DFT results

HfNbGe2Sb2 (P4mm, no. 99); DFT-r2SCAN; ε″ (interband, 0.5 eV): 32; ε″ (interband, 0.75 eV): 21; ε″ (interband, 1 eV): 16; ε″ (interband, 1.25 eV): 16; ε″ (interband, 1.5 eV): 12; ε″ (interband, 2 eV): 20
Fr2NaMoI6 (Fm-3m, no. 225); r2SCAN+U+rVV10; ΔE to next VB (same spin): 0.00 eV
PdAl4Si (I4_1/amd, no. 141); DFT-r2SCAN; magnitude of the Al quadrupole coupling constant: 8.52 MHz; frequency of the uppermost Al NQR line: 2.39 MHz; main component V_zz of the EFG tensor at Si: 0.29 ×10²¹ V/m²; η_Q(Si): 0.00
Co4PdPt4 (I4/mmm); DFT-r2SCAN; ρ × λ (worst axis): 10.4 ×10⁻¹⁶ Ω m²; charge-current spin polarization P_j: 55 %
SrPdSn2Si (I4mm); DFT-r2SCAN; Pd 4d orbital occupancy per atom: 9.4; mean energy of the filled palladium 4d states measured from the Fermi level: -3.74 eV; Sn 5s orbital occupancy per atom: 1.5; mean energy of the filled tin 5s states measured from the Fermi level: -7.20 eV; Sn 5p orbital occupancy per atom: 2.7; mean energy of the filled tin 5p states measured from the Fermi level: -3.33 eV
K3TbDy2O6 (C2/m, no. 12); DFT-r2SCAN; CBM effective mass: 0.67 m₀
Ca5AgAu4 (P4/mmm, no. 123); DFT-r2SCAN; elastic stiffness C11: 75.4 GPa; elastic stiffness C12: 40.5 GPa; elastic stiffness C13: 39.9 GPa; elastic stiffness C33: 74.5 GPa; elastic stiffness C44: 22.2 GPa; elastic stiffness C66: 22.1 GPa
Y6C2TeSe3 (C2/m, no. 12); DFT-r2SCAN; average Bader volume of Y: 15.5 Å³; average Bader volume of C: 22.8 Å³; average Bader volume of Te: 35.4 Å³; average Bader volume of Se: 32.0 Å³
Ba2Mn2PuN6 (R-3m); DFT-r2SCAN; average Bader volume of Ba: 24.6 Å³; average Bader volume of Mn: 9.6 Å³; average Bader volume of Pu: 15.8 Å³; average Bader volume of N: 15.3 Å³
AgMgRhCl6 (P-31c); DFT-r2SCAN; main component V_zz of the EFG tensor at Rh: -0.147 ×10²¹ V/m²; η_Q(Rh): 0.00; main component V_zz of the EFG tensor at Cl: 17.6 ×10²¹ V/m²; η_Q(Cl): 0.70; magnitude of the Cl quadrupole coupling constant: 34.7 MHz; frequency of the uppermost Cl NQR line: 18.7 MHz
Ca5Al5Sn (P-6m2); DFT-r2SCAN; average Ca Bader charge: 1.29 e; average Al Bader charge: -0.82 e; average Sn Bader charge: -2.34 e
FeScO3 (P63/mmc); r2SCAN+U; theoretical band gap: 2.00 eV
CuAuSb4 (P2_1/c, no. 14); DFT-r2SCAN; ρ × λ (worst axis): 18.2 ×10⁻¹⁶ Ω m²
C18H15FN2O2 (P-1); r2SCAN+rVV10; main component V_zz of the EFG tensor at F: 27.1 ×10²¹ V/m²; η_Q(F): 0.16
SrMnNiP2 (I-4m2, no. 119); DFT-r2SCAN; average Sr Bader charge: 1.44 e; average Mn Bader charge: 0.81 e; average Ni Bader charge: 0.05 e; average P Bader charge: -1.15 e
TlSmSe2 (R-3m); r2SCAN+rVV10; average Tl Bader charge: 0.57 e; average Sm Bader charge: 1.86 e; average Se Bader charge: -1.21 e